Simulation summary

Task: estimate the DFT-HSE06 result for Nb₂Ru (I4/mmm).
Answer: theoretical band-gap energy 0.00 eV